Simulation summary

| compound | symmetry | case | method | remark | electron effective mass [m_e] |
|---|---|---|---|---|---|
| Cd1 O3 Sn1 | C2/m | - | PBE | - | 0.12 |
| C1 Si9 | I4̄ | - | PBE | - | 0.27 |
| Hf1 S4 Sn1 | P3̄m1 | -0.8% uniaxial strain along [11-20] | optB88-vdW | doubtful | 0.46 |
| Br1 Hg1 | I4/mmm | +0.8% uniaxial strain along [100] | r²SCAN | - | 0.35 |
| CuIn2Se3Br | P1 | +2% uniaxial strain along [100], other dimensions held | PBE | - | 0.17 |
| ordered K₀.₅Na₀.₅MgAs | P4mm | - | PBE | - | 0.12 |
| Hf1 O6 Sn1 Sr2 | Fm3̄m | at 4 GPa | r²SCAN | - | 0.37 |
| ordered Sn₀.₅Ge₀.₅Te | - | isolated sheet, +1% biaxial strain in its plane | LDA | doubtful | 0.12 |
| Cl12 Cs4 Sn1 Ti1 | P4/mmm | at 1 GPa | LDA | - | 2.30 |
| H1 Na1 O7 P2 Zn1 | P1̄ | - | PBE | - | 0.48 |
| CdZn5S3Se3 | Cm | - | PBEsol | - | 0.12 |
| ordered Sn₁.₅Ge₀.₅SiN₄ | Pm | +1.5% biaxial strain in the (100) plane, other dimensions held | LDA | - | 0.26 |